DFT (r2SCAN) run on LaScGa2 in Fm-3m, (110) surface plane, 5.0 Å thick finished: work function = 2.92 eV